First-principles data

## weberite-type Y₃TaO₇ [C222₁, no. 20], -1% axial strain in the [010] direction
optB88-vdW results
mean electron mass: 1.17 electron masses

## rhombohedral MnNiCr₂O₆ [R3, no. 146]
r2SCAN results
net moment: 1.10 μB per atom

## CsCl-type YAu, lattice fixed to that of YZn
PET-OMAD-S (machine-learned potential) results
bulk modulus: 98 GPa

## hexagonal Mg₁₄AlSb [P6̄m2, no. 187]
SCAN results
density of states within about 0.4 eV of the Fermi level: 0.391 states/eV per atom